{"compound": "bilayer WSSe at the midpoint between AbA/BcB and AbA/CaC stacking (bottom layer S-W-Se, top layer Se-W-S, read upward)", "system": "biaxial strain ε = -2%, site order: bottom to top, uppercase = anion", "method": "optB86b-vdW", "remark": "not checked against measurements; sensitive to the choice of valence shells", "energy relative to AbA BcB stacking [meV per unit cell]": 12.65, "perpendicular distance between facing atomic planes of neighbouring layers [angstrom]": 3.383}